Calculated properties

crystal & space group & method & ionisation energy [eV] \\
\hline
(0 0 1) Ag$_3$SnTe$_3$ surface & P2$_1$/c & r²SCAN+rVV10 & 5.2 \\